Computed values

Compound & Space group & Case & experiment & Functional & Remark & Vacuum work function [eV] \\
\hline
Sc$_{5}$AsSe$_{5}$ & C2/m & (010) surface plane, t$_{film}$ = 8.1 Å & - & r²SCAN & - & 3.54 \\
Sc$_{3}$PTe & P2$_{1}$/m & (010) surface plane, t$_{film}$ = 5.8 Å & - & TM & - & 3.37 \\
NiHfAs2 & - & (001) film, about 13 Å thick (on the ordered crystal's own axes), with Sb for the outermost As & - & GGA-PBEsol & - & 4.50 \\
ScMnGe & P4/nmm & (001) surface, 20.2 Å film & - & optB86b-vdW & - & 3.42 \\
W2Si & Fddd & (010) surface, 4.2 Å film & - & HSE & - & 4.22 \\
IrCoGe$_{2}$ & P4/mmm & (110) surface plane, t$_{film}$ = 8.2 Å & - & DFT-LDA & - & 4.93 \\
NiCu & - & (001)-oriented film, ~12 Å thick, outermost Cu replaced by Ru & - & HSE & doubtful & 4.76 \\
MgIrZn & I4mm & (110) surface plane, t$_{film}$ = 13.3 Å & - & r²SCAN & - & 4.40 \\
Ta$_{4}$MoCr & P4/mmm & (110) surface plane, t$_{film}$ = 8.9 Å & - & HSE & - & 4.79 \\
RhTeBr & - & neutral vacant Rh site (Vac$_\text{Rh}$) in a sheet, 36 atoms/cell & - & SCAN+rVV10 & doubtful & 5.74 \\
Hf$_{6}$ZrTi$_{2}$ & P6/mmm & (11-20) surface plane, t$_{film}$ = 9.7 Å & - & GGA-PBEsol & - & 4.28 \\
ScNb$_{2}$Si$_{2}$ & P4/mbm & (100) surface plane, t$_{film}$ = 10.3 Å & - & HSE & - & 3.80 \\
Mg$_{5}$Rh$_{6}$Cu & Immm & (001) surface plane, t$_{film}$ = 6.5 Å & - & r2SCAN+SOC & - & 4.43 \\
Rb$_{2}$NiBr$_{4}$Cl$_{2}$ & I4/mmm & (101) surface plane, t$_{film}$ = 17.3 Å & - & GGA-PBEsol & - & 5.71 \\
BaRhPdSb$_{2}$ & P4/nmm & (100) surface plane, t$_{film}$ = 9.4 Å & - & optB86b-vdW & - & 3.95 \\
TiTa$_{4}$W$_{5}$ & P4/mmm & (101) surface plane, t$_{film}$ = 9.4 Å & - & SG4 & - & 3.91 \\
TaCoTe$_{5}$ & Cmcm & 2D sheet, 2-layer & - & rVV10 & - & 5.02 \\
GaSb & P4$_{2}$/mnm & (001) surface plane, t$_{film}$ = 6.5 Å & GaSb (zincblende, F-43m): work function = 4.76 eV & vdW-DF-cx & doubtful & 4.63 \\
Mg$_{2}$Ir$_{3}$Zn$_{6}$ & - & (100)-oriented film, approximately 9 Å thick, indexed in the ordered unit cell, with Ca on the outermost Mg sites & - & HSE & - & 3.14 \\
Ta4WC5 & - & (100) film, about 14 Å thick ({211} on the underlying cubic axes) & - & HISS & - & 4.24 \\
Ag$_{3}$ZnIn$_{8}$ & Pm-3m & (111) surface plane, t$_{film}$ = 7.5 Å & - & DFT-LDA & - & 4.16 \\
Au2SiTe4 & - & (101) film, about 10 Å thick (on the ordered crystal's own axes), with S for the outermost Te & - & MVS & - & 5.62 \\
L10 VIr & P4/mmm & (101) surface plane, t$_{film}$ = 4.4 Å & - & DFT-LDA & - & 4.43 \\
MnAl$_{2}$Ge & - & (001)-oriented film, approximately 8 Å thick, indexed in the ordered unit cell, with In on the outermost Al sites & - & r²SCAN & doubtful & 4.15 \\
MnTe2 & Pa-3 & (001) surface, 12.6 Å film & - & GGA-PBEsol & - & 4.49 \\
Hf$_{2}$V$_{3}$Fe & P6$_{3}$/mmc & (10-10) surface plane, t$_{film}$ = 8.9 Å & - & HSE & - & 3.43 \\
Hf4ZrSTe9 & - & sheet & - & rev-vdW-DF2 & - & 4.92 \\
Pd$_{2}$Au$_{6}$Al & C2/m & (100) surface plane, t$_{film}$ = 14.1 Å & - & r²SCAN & - & 4.98 \\
Ba3CaMg & Cmcm & (001) surface, 6.2 Å film & - & HSEsol & - & 2.44 \\
Au3In3Sn2 & Pmm2 & (110) surface, 9.5 Å film & - & WC & - & 4.37 \\
Ta$_{7}$Mo & R-3m & (11-20) surface plane, t$_{film}$ = 9.2 Å & - & GGA-PBEsol & - & 4.82 \\
Nb$_{2}$Pt & I4/mcm & (101) surface plane, t$_{film}$ = 12.0 Å & - & r2SCAN+D3(BJ)-ATM+SOC & - & 4.33 \\